Relaxed structures from a DFT study of SF6 adsorbed on bare Al(111)

They can include metastable forms and reference structures, such as a clean host or a free molecule. Learned potentials proposed many of the starting structures, and made any amorphous part.

A slab (Al64F6S), relaxed in r2SCAN+rVV10 with the first 32 atoms held:
71
Lattice="11.281 0 0 -5.6405 9.7697 0 0 0 28" pbc="T T F"
Al 0 1.628 5
Al 2.82 1.628 5
Al 5.641 1.628 5
Al 8.461 1.628 5
Al -1.41 4.071 5
Al 1.41 4.071 5
Al 4.23 4.071 5
Al 7.051 4.071 5
Al -2.82 6.513 5
Al 0 6.513 5
Al 2.82 6.513 5
Al 5.641 6.513 5
Al -4.23 8.956 5
Al -1.41 8.956 5
Al 1.41 8.956 5
Al 4.23 8.956 5
Al 1.41 0.814 7.303
Al 4.23 0.814 7.303
Al 7.051 0.814 7.303
Al 9.871 0.814 7.303
Al 0 3.257 7.303
Al 2.82 3.257 7.303
Al 5.641 3.257 7.303
Al 8.461 3.257 7.303
Al -1.41 5.699 7.303
Al 1.41 5.699 7.303
Al 4.23 5.699 7.303
Al 7.051 5.699 7.303
Al -2.82 8.141 7.303
Al 0 8.141 7.303
Al 2.82 8.141 7.303
Al 5.641 8.141 7.303
Al 2.814 0.007 9.62
Al 5.632 0.006 9.626
Al 8.449 0.007 9.623
Al 11.272 0.007 9.614
Al 1.401 2.45 9.623
Al 4.222 2.448 9.624
Al 7.042 2.448 9.626
Al 9.861 2.45 9.625
Al -0.009 4.891 9.626
Al 2.811 4.89 9.623
Al 5.632 4.888 9.621
Al 8.453 4.89 9.627
Al -1.418 7.332 9.626
Al 1.4 7.333 9.626
Al 4.22 7.332 9.616
Al 7.045 7.331 9.616
Al -0.012 1.637 11.948
Al 5.63 6.52 11.936
Al -4.242 8.964 11.931
Al 4.217 8.964 11.937
Al 2.808 1.636 11.951
Al 5.628 1.636 11.957
Al 8.449 1.636 11.959
Al -1.422 4.079 11.959
Al 1.398 4.08 11.953
Al 4.219 4.079 11.953
Al 7.039 4.079 11.957
Al -2.832 6.522 11.957
Al -0.012 6.521 11.96
Al 2.808 6.521 11.951
Al -1.423 8.963 11.957
Al 1.397 8.964 11.959
F 4.98 7.37 15.404
F -4.327 8.407 15.419
F 5.069 9.597 15.435
S 5.667 8.445 16.332
F 6.265 7.295 17.223
F 4.382 8.484 17.239
F -4.927 9.52 17.254

A slab (Al64F6S), relaxed in r2SCAN+rVV10 with the first 32 atoms held:
71
Lattice="11.281 0 0 -5.6405 9.7697 0 0 0 28" pbc="T T F"
Al 0 1.628 5
Al 2.82 1.628 5
Al 5.641 1.628 5
Al 8.461 1.628 5
Al -1.41 4.071 5
Al 1.41 4.071 5
Al 4.23 4.071 5
Al 7.051 4.071 5
Al -2.82 6.513 5
Al 0 6.513 5
Al 2.82 6.513 5
Al 5.641 6.513 5
Al -4.23 8.956 5
Al -1.41 8.956 5
Al 1.41 8.956 5
Al 4.23 8.956 5
Al 1.41 0.814 7.303
Al 4.23 0.814 7.303
Al 7.051 0.814 7.303
Al 9.871 0.814 7.303
Al 0 3.257 7.303
Al 2.82 3.257 7.303
Al 5.641 3.257 7.303
Al 8.461 3.257 7.303
Al -1.41 5.699 7.303
Al 1.41 5.699 7.303
Al 4.23 5.699 7.303
Al 7.051 5.699 7.303
Al -2.82 8.141 7.303
Al 0 8.141 7.303
Al 2.82 8.141 7.303
Al 5.641 8.141 7.303
Al 2.809 0.004 9.622
Al 5.629 0.004 9.626
Al 8.449 0.005 9.626
Al 11.269 0.005 9.623
Al 1.397 2.447 9.622
Al 4.22 2.445 9.615
Al 7.041 2.446 9.625
Al 9.859 2.447 9.626
Al -0.013 4.891 9.626
Al 2.806 4.891 9.616
Al 5.632 4.891 9.616
Al 8.451 4.89 9.626
Al -1.422 7.332 9.627
Al 1.398 7.333 9.626
Al 4.218 7.334 9.623
Al 7.04 7.332 9.622
Al 2.804 1.635 11.946
Al 4.215 4.077 11.926
Al 5.625 6.52 11.947
Al -4.246 8.962 11.95
Al -0.016 1.635 11.954
Al 5.625 1.635 11.954
Al 8.445 1.635 11.96
Al -1.426 4.077 11.959
Al 1.394 4.077 11.951
Al 7.036 4.077 11.952
Al -2.836 6.52 11.957
Al -0.015 6.52 11.961
Al 2.805 6.52 11.952
Al -1.426 8.963 11.957
Al 1.394 8.962 11.959
Al 4.215 8.962 11.955
F 3.616 2.716 15.469
F 5.168 4.316 15.467
F 3.007 4.86 15.499
S 3.941 3.954 16.391
F 4.875 3.048 17.277
F 2.715 3.592 17.309
F 4.266 5.191 17.308

A slab (Al64F6S), relaxed in r2SCAN+rVV10 with the first 32 atoms held:
71
Lattice="11.281 0 0 -5.6405 9.7697 0 0 0 28" pbc="T T F"
Al 0 1.628 5
Al 2.82 1.628 5
Al 5.641 1.628 5
Al 8.461 1.628 5
Al -1.41 4.071 5
Al 1.41 4.071 5
Al 4.23 4.071 5
Al 7.051 4.071 5
Al -2.82 6.513 5
Al 0 6.513 5
Al 2.82 6.513 5
Al 5.641 6.513 5
Al -4.23 8.956 5
Al -1.41 8.956 5
Al 1.41 8.956 5
Al 4.23 8.956 5
Al 1.41 0.814 7.303
Al 4.23 0.814 7.303
Al 7.051 0.814 7.303
Al 9.871 0.814 7.303
Al 0 3.257 7.303
Al 2.82 3.257 7.303
Al 5.641 3.257 7.303
Al 8.461 3.257 7.303
Al -1.41 5.699 7.303
Al 1.41 5.699 7.303
Al 4.23 5.699 7.303
Al 7.051 5.699 7.303
Al -2.82 8.141 7.303
Al 0 8.141 7.303
Al 2.82 8.141 7.303
Al 5.641 8.141 7.303
Al 2.808 0.007 9.624
Al 5.627 0.008 9.626
Al 8.445 0.008 9.622
Al 11.268 0.005 9.614
Al 1.399 2.451 9.614
Al 4.218 2.45 9.625
Al 7.036 2.451 9.626
Al 9.854 2.452 9.616
Al -0.014 4.895 9.622
Al 2.807 4.893 9.623
Al 5.627 4.893 9.626
Al 8.446 4.894 9.626
Al -1.424 7.336 9.626
Al 1.395 7.336 9.624
Al 4.217 7.334 9.622
Al 7.038 7.334 9.626
Al -0.019 1.639 11.922
Al 1.39 4.081 11.948
Al 4.211 8.966 11.945
Al 2.801 1.639 11.95
Al 5.621 1.639 11.958
Al 8.442 1.639 11.953
Al -1.43 4.083 11.95
Al 4.211 4.082 11.955
Al 7.031 4.082 11.959
Al -2.84 6.525 11.959
Al -0.02 6.524 11.956
Al 2.8 6.524 11.95
Al 5.621 6.525 11.956
Al -4.25 8.967 11.953
Al -1.43 8.967 11.96
Al 1.391 8.967 11.956
F -0.525 2.77 15.425
F 10.553 0.552 15.486
F 1.295 1.486 15.482
S 0.003 1.628 16.376
F 0.531 0.487 17.322
F 9.994 1.771 17.265
F 0.735 2.704 17.261

A slab (Al64F6S), relaxed in r2SCAN+rVV10 with the first 32 atoms held:
71
Lattice="11.281 0 0 -5.6405 9.7697 0 0 0 28" pbc="T T F"
Al 0 1.628 5
Al 2.82 1.628 5
Al 5.641 1.628 5
Al 8.461 1.628 5
Al -1.41 4.071 5
Al 1.41 4.071 5
Al 4.23 4.071 5
Al 7.051 4.071 5
Al -2.82 6.513 5
Al 0 6.513 5
Al 2.82 6.513 5
Al 5.641 6.513 5
Al -4.23 8.956 5
Al -1.41 8.956 5
Al 1.41 8.956 5
Al 4.23 8.956 5
Al 1.41 0.814 7.303
Al 4.23 0.814 7.303
Al 7.051 0.814 7.303
Al 9.871 0.814 7.303
Al 0 3.257 7.303
Al 2.82 3.257 7.303
Al 5.641 3.257 7.303
Al 8.461 3.257 7.303
Al -1.41 5.699 7.303
Al 1.41 5.699 7.303
Al 4.23 5.699 7.303
Al 7.051 5.699 7.303
Al -2.82 8.141 7.303
Al 0 8.141 7.303
Al 2.82 8.141 7.303
Al 5.641 8.141 7.303
Al 2.806 0.009 9.626
Al 5.626 0.01 9.622
Al 8.449 0.009 9.622
Al 11.268 0.007 9.626
Al 1.397 2.449 9.624
Al 9.858 2.449 9.623
Al 4.217 2.45 9.625
Al 7.037 2.451 9.624
Al -0.013 4.889 9.614
Al 2.809 4.891 9.622
Al 5.628 4.893 9.626
Al 8.446 4.893 9.624
Al -1.427 7.337 9.616
Al 1.399 7.336 9.612
Al 4.219 7.335 9.624
Al 7.037 7.335 9.626
Al -1.429 4.082 11.949
Al 1.393 4.081 11.948
Al -0.019 6.524 11.92
Al 2.802 6.523 11.946
Al 1.391 8.966 11.944
Al -0.019 1.639 11.956
Al 2.801 1.639 11.958
Al 5.622 1.639 11.956
Al 8.442 1.639 11.951
Al 4.212 4.082 11.959
Al 7.032 4.082 11.956
Al -2.839 6.524 11.954
Al 5.622 6.524 11.959
Al -4.25 8.966 11.959
Al -1.429 8.967 11.951
Al 4.211 8.966 11.956
F 0.387 5.336 15.427
F 1.542 7.242 15.431
F -0.685 7.289 15.425
S 0.413 6.622 16.34
F -0.717 6.003 17.244
F 1.51 5.955 17.249
F 0.438 7.907 17.247

A slab (Al64F6S), relaxed in r2SCAN+rVV10 with the first 32 atoms held:
71
Lattice="11.281 0 0 -5.6405 9.7697 0 0 0 28" pbc="T T F"
Al 0 1.628 5
Al 2.82 1.628 5
Al 5.641 1.628 5
Al 8.461 1.628 5
Al -1.41 4.071 5
Al 1.41 4.071 5
Al 4.23 4.071 5
Al 7.051 4.071 5
Al -2.82 6.513 5
Al 0 6.513 5
Al 2.82 6.513 5
Al 5.641 6.513 5
Al -4.23 8.956 5
Al -1.41 8.956 5
Al 1.41 8.956 5
Al 4.23 8.956 5
Al 1.41 0.814 7.303
Al 4.23 0.814 7.303
Al 7.051 0.814 7.303
Al 9.871 0.814 7.303
Al 0 3.257 7.303
Al 2.82 3.257 7.303
Al 5.641 3.257 7.303
Al 8.461 3.257 7.303
Al -1.41 5.699 7.303
Al 1.41 5.699 7.303
Al 4.23 5.699 7.303
Al 7.051 5.699 7.303
Al -2.82 8.141 7.303
Al 0 8.141 7.303
Al 2.82 8.141 7.303
Al 5.641 8.141 7.303
Al 2.81 0.006 9.609
Al 11.275 0.002 9.611
Al -1.408 2.441 9.593
Al 1.405 2.447 9.611
Al 4.205 2.444 9.592
Al 7.033 2.452 9.58
Al -0.004 4.925 9.624
Al 2.809 4.922 9.624
Al 5.628 4.892 9.585
Al 8.444 4.896 9.581
Al -1.397 7.327 9.623
Al 4.193 7.318 9.624
Al 7.037 7.348 9.592
Al 0.007 9.759 9.622
Al 2.783 9.753 9.624
Al 1.402 7.332 9.773
Al -0.006 1.632 11.934
Al 2.804 1.633 11.93
Al 5.617 1.667 11.872
Al 8.451 1.667 11.87
Al -1.448 4.06 11.871
Al 1.395 4.066 11.89
Al 4.239 4.056 11.874
Al 7.034 4.08 11.893
Al -2.866 6.514 11.872
Al 5.658 6.514 11.874
Al -4.243 8.968 11.93
Al -1.439 8.973 11.886
Al 4.227 8.971 11.89
Al -0.077 6.482 12.243
Al 1.398 9.038 12.243
Al 2.871 6.484 12.263
F -0.236 6.398 13.999
F 3.025 6.395 14.016
F 1.392 9.217 13.999
S 1.381 7.345 15.323
F 0.227 8.012 16.134
F 1.374 6.029 16.162
F 2.518 8.011 16.16

A slab (Al64F6S), relaxed in r2SCAN+rVV10 with the first 32 atoms held:
71
Lattice="11.281 0 0 -5.6405 9.7697 0 0 0 28" pbc="T T F"
Al 0 1.628 5
Al 2.82 1.628 5
Al 5.641 1.628 5
Al 8.461 1.628 5
Al -1.41 4.071 5
Al 1.41 4.071 5
Al 4.23 4.071 5
Al 7.051 4.071 5
Al -2.82 6.513 5
Al 0 6.513 5
Al 2.82 6.513 5
Al 5.641 6.513 5
Al -4.23 8.956 5
Al -1.41 8.956 5
Al 1.41 8.956 5
Al 4.23 8.956 5
Al 1.41 0.814 7.303
Al 4.23 0.814 7.303
Al 7.051 0.814 7.303
Al 9.871 0.814 7.303
Al 0 3.257 7.303
Al 2.82 3.257 7.303
Al 5.641 3.257 7.303
Al 8.461 3.257 7.303
Al -1.41 5.699 7.303
Al 1.41 5.699 7.303
Al 4.23 5.699 7.303
Al 7.051 5.699 7.303
Al -2.82 8.141 7.303
Al 0 8.141 7.303
Al 2.82 8.141 7.303
Al 5.641 8.141 7.303
Al 2.804 0.005 9.59
Al 5.62 0.01 9.586
Al 1.406 2.449 9.603
Al 4.219 2.448 9.594
Al 7.025 2.445 9.578
Al 9.863 2.447 9.575
Al 0.002 4.924 9.61
Al 2.819 4.917 9.617
Al 5.621 4.928 9.616
Al 8.446 4.889 9.556
Al -1.393 7.328 9.613
Al 7.016 7.32 9.602
Al 2.83 9.746 9.617
Al 5.609 9.759 9.617
Al 1.393 7.309 9.656
Al 4.233 7.338 9.768
Al -1.437 4.066 11.836
Al -2.831 6.5 11.822
Al 2.807 1.638 11.917
Al 5.612 1.644 11.904
Al -0.008 1.666 11.885
Al 8.433 1.662 11.86
Al 1.396 4.071 11.892
Al 4.209 4.06 11.873
Al 7.045 4.053 11.851
Al -4.234 8.972 11.866
Al -1.438 8.984 11.884
Al 1.346 8.986 11.852
Al 2.775 6.499 12.069
Al 5.674 6.478 12.217
Al 4.221 9.026 12.187
Al -0.041 6.516 12.25
F -0.188 6.423 13.926
F 5.683 6.369 13.909
F 4.149 9.042 13.893
S 3.141 6.904 14.804
F 1.895 7.85 14.914
F 2.494 5.488 15.078
F 3.324 7.066 16.468

A slab (Al64F6S), relaxed in rev-vdW-DF2 with the first 32 atoms held:
71
Lattice="11.4311 0 0 -5.7155 9.8996 0 0 0 28.3724" pbc="T T F"
Al 0 1.65 5.066
Al 2.857 1.65 5.066
Al 5.716 1.65 5.066
Al 8.573 1.65 5.066
Al -1.429 4.125 5.066
Al 1.429 4.125 5.066
Al 4.286 4.125 5.066
Al 7.145 4.125 5.066
Al -2.857 6.6 5.066
Al 0 6.6 5.066
Al 2.857 6.6 5.066
Al 5.716 6.6 5.066
Al -4.286 9.075 5.066
Al -1.429 9.075 5.066
Al 1.429 9.075 5.066
Al 4.286 9.075 5.066
Al 1.429 0.825 7.4
Al 4.286 0.825 7.4
Al 7.145 0.825 7.4
Al 10.002 0.825 7.4
Al 0 3.3 7.4
Al 2.858 3.3 7.4
Al 5.716 3.3 7.4
Al 8.573 3.3 7.4
Al -1.429 5.775 7.4
Al 1.429 5.775 7.4
Al 4.286 5.775 7.4
Al 7.145 5.775 7.4
Al -2.857 8.249 7.4
Al 0 8.249 7.4
Al 2.858 8.249 7.4
Al 5.716 8.249 7.4
Al 5.725 4.938 9.744
Al -4.273 7.418 9.735
Al 4.292 7.419 9.735
Al -5.707 9.898 9.739
Al -2.845 9.896 9.748
Al -1.421 2.471 9.755
Al 1.437 2.471 9.752
Al 4.296 2.469 9.754
Al 7.154 2.469 9.758
Al -2.846 4.942 9.756
Al 0.008 4.944 9.757
Al 2.865 4.944 9.751
Al -1.417 7.419 9.756
Al 1.435 7.419 9.756
Al 0.009 9.894 9.758
Al 2.863 9.896 9.751
Al 0.022 1.636 12.121
Al 2.878 1.637 12.12
Al 5.736 1.638 12.13
Al 8.596 1.637 12.132
Al -1.407 4.112 12.133
Al 1.45 4.112 12.125
Al 4.308 4.114 12.12
Al 7.166 4.112 12.129
Al -2.837 6.587 12.123
Al 0.021 6.587 12.133
Al 2.879 6.587 12.117
Al 5.736 6.584 12.081
Al -4.264 9.062 12.094
Al -1.409 9.061 12.13
Al 1.451 9.061 12.132
Al 4.308 9.062 12.097
F 5.336 6.694 15.344
F -4.42 8.237 15.426
F 4.837 8.916 15.42
S 5.715 7.915 16.336
F 6.59 6.916 17.232
F 4.421 7.594 17.226
F 6.092 9.132 17.307

A slab (Al64F6S), relaxed in vdW-DF2 with the first 32 atoms held:
71
Lattice="11.5698 0 0 -5.7849 10.0198 0 0 0 28.7168" pbc="T T F"
Al 0 1.67 5.128
Al 2.892 1.67 5.128
Al 5.785 1.67 5.128
Al 8.678 1.67 5.128
Al -1.446 4.175 5.128
Al 1.446 4.175 5.128
Al 4.338 4.175 5.128
Al 7.231 4.175 5.128
Al -2.892 6.68 5.128
Al 0 6.68 5.128
Al 2.892 6.68 5.128
Al 5.785 6.68 5.128
Al -4.338 9.185 5.128
Al -1.446 9.185 5.128
Al 1.446 9.185 5.128
Al 4.338 9.185 5.128
Al 1.446 0.835 7.49
Al 4.338 0.835 7.49
Al 7.231 0.835 7.49
Al 10.124 0.835 7.49
Al 0 3.34 7.49
Al 2.892 3.34 7.49
Al 5.785 3.34 7.49
Al 8.678 3.34 7.49
Al -1.446 5.845 7.49
Al 1.446 5.845 7.49
Al 4.338 5.845 7.49
Al 7.231 5.845 7.49
Al -2.892 8.349 7.49
Al 0 8.349 7.49
Al 2.892 8.349 7.49
Al 5.785 8.349 7.49
Al 4.368 2.488 9.841
Al 7.26 2.492 9.827
Al 0.026 10.001 9.827
Al 2.932 9.997 9.844
Al 1.458 2.484 9.886
Al 10.134 2.485 9.878
Al -2.886 5.014 9.868
Al -0.003 5.012 9.88
Al 2.918 5.011 9.886
Al 5.809 5.045 9.856
Al -1.447 7.508 9.868
Al 1.468 7.516 9.878
Al 4.384 7.528 9.876
Al 7.206 7.529 9.855
Al -2.911 9.982 9.856
Al 5.797 9.974 9.877
Al 2.937 1.624 12.234
Al 5.85 1.632 12.19
Al 8.727 1.622 12.235
Al 4.402 4.16 12.235
Al 7.278 4.156 12.231
Al -2.993 6.739 12.238
Al -1.407 9.155 12.231
Al 1.512 9.165 12.235
Al 0.026 1.527 12.276
Al -1.412 4.152 12.272
Al 1.486 4.153 12.291
Al 0.036 6.662 12.272
Al 3.03 6.728 12.275
Al 5.813 6.548 13.205
Al -4.209 9.229 13.206
Al 4.291 9.212 13.225
F 5.837 6.379 14.96
F -4.048 9.293 14.961
F 4.155 9.287 14.986
S 5.834 8.335 16.493
F 4.64 7.666 17.365
F 7.024 7.662 17.359
F 5.825 9.714 17.355

A slab (Al64F6S), relaxed in rev-vdW-DF2 with the first 32 atoms held:
71
Lattice="11.4311 0 0 -5.7155 9.8996 0 0 0 28.3724" pbc="T T F"
Al 0 1.65 5.066
Al 2.857 1.65 5.066
Al 5.716 1.65 5.066
Al 8.573 1.65 5.066
Al -1.429 4.125 5.066
Al 1.429 4.125 5.066
Al 4.286 4.125 5.066
Al 7.145 4.125 5.066
Al -2.857 6.6 5.066
Al 0 6.6 5.066
Al 2.857 6.6 5.066
Al 5.716 6.6 5.066
Al -4.286 9.075 5.066
Al -1.429 9.075 5.066
Al 1.429 9.075 5.066
Al 4.286 9.075 5.066
Al 1.429 0.825 7.4
Al 4.286 0.825 7.4
Al 7.145 0.825 7.4
Al 10.002 0.825 7.4
Al 0 3.3 7.4
Al 2.858 3.3 7.4
Al 5.716 3.3 7.4
Al 8.573 3.3 7.4
Al -1.429 5.775 7.4
Al 1.429 5.775 7.4
Al 4.286 5.775 7.4
Al 7.145 5.775 7.4
Al -2.857 8.249 7.4
Al 0 8.249 7.4
Al 2.858 8.249 7.4
Al 5.716 8.249 7.4
Al 5.706 0 9.72
Al -1.423 2.472 9.702
Al 1.439 2.477 9.736
Al 4.283 2.473 9.725
Al 7.127 2.468 9.701
Al 8.57 4.946 9.677
Al 0.016 4.992 9.735
Al 5.701 4.994 9.735
Al -1.395 7.42 9.73
Al 7.117 7.409 9.721
Al -2.863 9.895 9.721
Al 2.882 9.864 9.74
Al 5.697 9.878 9.746
Al 2.871 4.986 9.754
Al 1.429 7.398 9.783
Al 4.303 7.427 9.929
Al 8.57 1.665 12.019
Al -1.429 4.111 11.989
Al 4.289 4.111 12.035
Al 7.159 4.093 12
Al -2.844 6.568 11.969
Al -4.276 9.066 12.037
Al -1.438 9.078 12.047
Al 1.388 9.076 12.023
Al 2.864 1.648 12.094
Al 5.708 1.648 12.073
Al 0.019 1.68 12.056
Al 1.433 4.129 12.064
Al 2.841 6.579 12.302
Al 5.79 6.547 12.439
Al 4.313 9.142 12.372
Al -0.022 6.584 12.48
F 5.779 6.378 14.141
F 4.223 9.179 14.088
F -0.243 6.461 14.157
S 3.268 6.961 15.009
F 1.941 7.845 15.133
F 2.738 5.453 15.231
F 3.391 7.066 16.72

A slab (Al64F6S), relaxed in vdW-DF2 with the first 32 atoms held:
71
Lattice="11.5698 0 0 -5.7849 10.0198 0 0 0 28.7168" pbc="T T F"
Al 0 1.67 5.128
Al 2.892 1.67 5.128
Al 5.785 1.67 5.128
Al 8.678 1.67 5.128
Al -1.446 4.175 5.128
Al 1.446 4.175 5.128
Al 4.338 4.175 5.128
Al 7.231 4.175 5.128
Al -2.892 6.68 5.128
Al 0 6.68 5.128
Al 2.892 6.68 5.128
Al 5.785 6.68 5.128
Al -4.338 9.185 5.128
Al -1.446 9.185 5.128
Al 1.446 9.185 5.128
Al 4.338 9.185 5.128
Al 1.446 0.835 7.49
Al 4.338 0.835 7.49
Al 7.231 0.835 7.49
Al 10.124 0.835 7.49
Al 0 3.34 7.49
Al 2.892 3.34 7.49
Al 5.785 3.34 7.49
Al 8.678 3.34 7.49
Al -1.446 5.845 7.49
Al 1.446 5.845 7.49
Al 4.338 5.845 7.49
Al 7.231 5.845 7.49
Al -2.892 8.349 7.49
Al 0 8.349 7.49
Al 2.892 8.349 7.49
Al 5.785 8.349 7.49
Al 4.364 2.442 9.767
Al 7.286 2.402 9.824
Al 1.47 2.551 9.788
Al 5.79 5.026 9.778
Al 7.098 7.552 9.823
Al -2.887 9.993 9.765
Al -0.018 9.954 9.822
Al -1.438 2.55 9.85
Al 8.636 5.023 9.928
Al -0.032 5.108 9.941
Al 2.931 5.096 9.859
Al -1.515 7.504 9.89
Al 1.501 7.516 9.854
Al 3.01 9.892 9.884
Al 5.773 10.008 9.893
Al 3.452 6.968 11.865
Al 4.422 4.008 12.003
Al 0.085 1.905 12.105
Al 1.343 9.041 12.15
Al 5.813 1.471 12.178
Al 2.931 1.638 12.159
Al 7.328 3.867 12.242
Al 1.638 4.242 12.227
Al -3.385 6.71 12.226
Al -4.507 9.322 12.221
Al 8.799 1.469 12.324
Al -1.433 4.389 12.313
Al -1.657 9.079 12.271
Al 5.746 5.981 13.24
Al 3.967 9.197 13.488
Al 1.302 6.571 13.557
F 5.819 9.119 13.657
Al -1.273 6.846 13.976
F 5.252 6.086 14.875
F 3.477 8.921 15.111
F -1.918 6.905 15.538
S 2.606 6.626 15.915
F 2.172 5.061 16.265
F 1.379 7.377 16.718
